Si: the Si(001) surface with 2 P and 4 H added, structure 9951cd; PBEsol; E_rel (start = 0): -0.41 eV
SiC: 4H-SiC with 1 O added, and 2 C and 1 Si removed, in charge state +2, structure adda8d; PBEsol; E_rel (start = 0): -2.46 eV